First-principles data

## ordered GeS<sub>0.5</sub>Se<sub>0.25</sub>Te<sub>0.25</sub> (space group R3m, rhombohedral)
HSE06 results
lattice constant a: 3.916 Å
lattice constant c: 41.72 Å
density: 5.046 g/cm³
mean distance to the nearest neighbour: 2.624 Å
shortest distance between two atoms: 2.554 Å

## cesium manganese chloride (Cs<sub>2</sub>MnCl<sub>6</sub>) (space group Fm-3m, cubic)
HSE06 results
volume: 32 Å³/atom

## intermetallic Zn<sub>3</sub>Al (space group P4/mmm, tetragonal), neutral point defect Zn<sub>Al</sub>, aluminum-rich, 32 atoms/cell
HSE06 results
remark: doubtful: it includes the strain energy of another functional's geometry
formation energy: -0.2 eV

## Zr6ON3 (space group R3)
MACE-MPA-0 (machine-learned potential) results
formation energy: -1.6 eV/atom